Computed values

Q: What does r2SCAN give for monoclinic La$_2$Pt (C2/m)?
A: The states at the Fermi level is 0.86 per eV per atom.